Computed values

DFT-HSE06 run on Pt4Pd3Si (I4/mmm) (remark: without LO-TO splitting) finished: ω_max(Γ) = 256 cm⁻¹